First-principles data

r2SCAN+rVV10//rev-vdW-DF2 gives solid Cd(C8H18O4)(hfac)2 (C8H18O4 has SMILES COCCOCCOCCOC) (molecular crystal, space group Pna21, 4 formula units per primitive cell) (remark: the same calculation in rev-vdW-DF2 missed its lab check on differences between like compounds) an E_sub (no ZPE or thermal corrections) of 156.5 kJ mol⁻¹ and a latent heat of sublimation at 298 K of 150.8 kJ mol⁻¹.

r2SCAN+rVV10//rev-vdW-DF2 predicts that solid Fe(C17H23)2 (C17H23 has SMILES CC(C)(C)c1c[c-](C(C)(C)C)c2ccccc12) (molecular crystal, space group P21/c, 4 formula units per primitive cell) (remark: the same calculation in rev-vdW-DF2 missed its lab check on differences between like compounds) has an E_sub (no ZPE or thermal corrections) of 156.8 kJ mol⁻¹ and a sublimation enthalpy at 298 K, estimated as the static lattice energy magnitude minus 2RT of 151.9 kJ mol⁻¹.

rev-vdW-DF2 predicts that the sublimation 1/4 Cu4(C6H14PSe2)4(s) → CuC6H14PSe2(g) (C6H14PSe2 has SMILES CC(C)P(=[Se])([Se-])C(C)C) (molecular crystal, space group P21/c, 4 formula units per primitive cell) (remark: this method missed its lab check on differences between like compounds; this functional's sublimation energies depend on the pseudopotentials) has an E_sub (no ZPE or thermal corrections) of 207.5 kJ mol⁻¹ and a sublimation enthalpy at 298 K, estimated as the static lattice energy magnitude minus 2RT of 202.5 kJ mol⁻¹.

r2SCAN-D4//rev-vdW-DF2 gives solid Nb2Sr(dmae)2(C2H6O)2(OEt)10 (C2H6O has SMILES CCO) (molecular crystal, space group Pbcn, 4 formula units per primitive cell, an ordered model of a disordered crystal) (remark: the same calculation in rev-vdW-DF2 missed its lab check on differences between like compounds) an E_sub (no ZPE or thermal corrections) of 158.7 kJ mol⁻¹, a sublimation enthalpy at 298 K, estimated as the static lattice energy magnitude minus 2RT of 153.7 kJ mol⁻¹ and a D4 term of the sublimation energy excluding zero-point and thermal effects of 127.0 kJ mol⁻¹.